Calculated properties

H2O adsorbed on Ir(111) precovered with 5.8 O per nm², 1.03 nm² cell
functional: rev-vdW-DF2
d(O_ads–Ir_surf), shortest: 2.25 Å
d(O–H) in the adsorbate: 0.98 Å